{"formula": "In2RuO6", "sg": "No. 19", "xc": "r2SCAN", "remark": "the magnetic order is undecided", "largest atomic magnetic moment [Bohr magnetons]": 1.06, "saturation magnetization [T]": 0.21, "absolute value of the spin polarization at E_F [%]": 100, "E(lowest non-FM order) − E(FM) [meV per magnetic atom]": 3}
{"formula": "NiFe2O4", "sg": "No. 24", "xc": "r2SCAN+U", "formation energy [eV per atom]": -1.6, "experiment": "NiFe2O4 (Fd-3m): formation enthalpy -1081.1 kJ/mol, or -1.6007 eV/atom"}
{"formula": "YMn3Ni2", "sg": "No. 191", "xc": "r2SCAN", "remark": "the magnetic order is undecided", "largest atomic magnetic moment [Bohr magnetons]": 3.72, "saturation magnetization [T]": 0.41, "absolute value of the spin polarization at E_F [%]": 5, "E(lowest non-FM order) − E(FM) [meV per magnetic atom]": -58}
{"formula": "Zr2B2N", "sg": "No. 187", "xc": "r2SCAN", "mean atomic volume [Å³/atom]": 11}
{"formula": "GeMoO5", "sg": "No. 2", "xc": "r2SCAN+rVV10", "density [g/cc]": 5.50, "energy relative to competing phases [meV/atom]": 38, "atomisation energy per atom [eV per atom]": 5.45}
{"formula": "LaCr3", "sg": "I4/mmm", "xc": "r2SCAN", "density [g/cc]": 6.60, "energy relative to competing phases [meV/atom]": 222, "atomisation energy per atom [eV per atom]": 3.38, "electronic DOS g(E_F) [per eV per atom]": 0.47}
{"formula": "GaAl3O6", "sg": "P321", "xc": "r2SCAN+U", "density [g/cc]": 4.64}
{"formula": "FeCo4Ge", "sg": "No. 12", "xc": "r2SCAN", "largest atomic magnetic moment [Bohr magnetons]": 3.02, "saturation magnetization [T]": 1.63, "absolute value of the spin polarization at E_F [%]": 60, "E(lowest non-FM order) − E(FM) [meV per magnetic atom]": 48}